Computed values

We ran PBEsol on Co5NiIn6 in Cmmm and found that its mean density of states in a window of roughly ±0.4 eV centred on EF is 0.772 states/eV per atom, its degree of spin polarisation around EF is -9.12 % and its max. atomic spin moment ms is 0.525 μB. We ran r2SCAN on intermetallic Mn3CuAl4 in No. 47 and found that its calculated electronic band gap is 0.00 eV. When the chromium mercury nitride Cr2HgN in No. 59 is calculated with PBEsol, the minimum optical phonon frequency ω_min at the Γ point (imaginary modes negative) is 53.73 cm-1. We ran r2SCAN+D3(BJ) on the titanium vanadium platinum sulfide TiVPtS6 in No. 8 (-2% isotropic strain within the (010) plane) and found that its maximum first-shell bond length around titanium is 2.492 Å and its lattice strain perpendicular to the (010) planes is 0.641 %. We ran SevenNet-l3i5 (machine-learned potential) on CaTaNO2 in No. 123 and found that its G_VRH is 108.5 GPa, its isotropic Young's modulus in the Voigt–Reuss–Hill (VRH) scheme is 276.0 GPa, its c11 is 422.8 GPa, its c12 is 93.74 GPa, its c13 is 88.75 GPa and its c33 is 422.1 GPa. We ran LDA on K2NiF4-type calcium orthosilicate and found that its c33 is 351.4 GPa, its c44 is 115.0 GPa, its Poisson's ratio from the Hill-averaged bulk and shear moduli is 0.232, its longitudinal sound velocity vl (polycrystalline) is 9.285 km s⁻¹, its S-wave velocity of the polycrystalline material is 5.485 km s⁻¹ and its Debye temperature ΘD from the average sound velocity is 832.6 K. When rhombohedral S in R-3 (-1.5% biaxial strain in the (11-20) plane) is calculated with GW (G0W0 from PBEsol), the E_onset (α = 10 μm⁻¹) is 4.575 eV, the optical reflectivity at a wavelength of 589 nm is 16.48 %, the index of refraction at 589 nm is 2.366, the Im(ñ) at 589 nm is 0.000, the index of refraction at 193 nm is 2.259 and the Im(ñ) at 193 nm is 1.499. In experiments on unstrained S (orthorhombic, Fddd), the refractive index is 2.04 (at 589 nm). We ran PBEsol on the rubidium lanthanum yttrium oxide Rb2LaYO4 in No. 10 (using the K2LaYO4 cell parameters) and found that its calculated electronic band gap is 2.97 eV. When the bismuth iron scandium oxide Bi2FeScO6 in No. 123 (using the Bi2FeAlO6 cell parameters) is calculated with r2SCAN, the magnetization M is 0.10 μB/atom. When Mo2Ir3Zn in P4/mmm is calculated with PBEsol, the density ρ is 16.21 g/cc, the mean NN distance is 2.681 Å, the lattice constant a is 2.776 Å, the unit cell dimension c is 11.09 Å and the average distance from the Mo site to its 12 nearest neighbors is 2.734 Å. We ran OFR2 on intermetallic Hf2CrPt in No. 123 and found that its mean density of states in a window of roughly ±0.2 eV centred on EF is 0.631 states/eV per atom, its average band velocity magnitude at EF is 4.205 10⁵ m/s, its degree of spin polarisation around EF is -46.22 % and its max. atomic spin moment ms is 0.824 μB. When the titanium platinum boride Ti2Pt6B in No. 225 is calculated with PBEsol, the magnetization M is 0.07 μB/atom. When the tantalum titanium bismuth phosphide TaTi3Bi2P2 in No. 156 is calculated with PBEsol, the mean density of states in a window of roughly ±0.2 eV centred on EF is 0.427 states/eV per atom, the G_VRH is 70.98 GPa, the isotropic Young's modulus in the Voigt–Reuss–Hill (VRH) scheme is 178.3 GPa, the c11 is 194.1 GPa, the c12 is 80.35 GPa and the c13 is 90.43 GPa. When the zirconium cobalt nitride Zr8Co2N in No. 12 is calculated with PBEsol, the E_f is -0.54 eV atom⁻¹. When MgLi8 in I4/mmm is calculated with PET-OMAD-S (machine-learned potential) (remark: doubtful: it relaxed to a cell whose proportions differ from the given one's by over 8%), the atomic volume is 20.1 A^3/atom. We ran r2SCAN+SOC on intermetallic Au2GaPb2 in No. 36 (-2.25% axial strain in the [100] direction) and found that its mean density of states in a window of roughly ±0.2 eV centred on EF is 0.281 states/eV per atom.